Calculated properties

1. ZrSe2 in #160: r2SCAN+D3(BJ) (remark: without LO-TO splitting) highest Γ-point phonon frequency 253 1/cm
2. ordered Mg0.4Cd0.4Zn0.2Se in #44: LDA hole effective mass (harmonic mean over directions) 0.303 m0
3. LaSc2NC2 in #164: r2SCAN (remark: without LO-TO splitting) highest Γ-point phonon frequency 505 1/cm
4. Hf3ZrCN3 in #221, +1.6% biaxial (110) strain at constant perpendicular cell length: PBEsol calculated E_gap 0.00 eV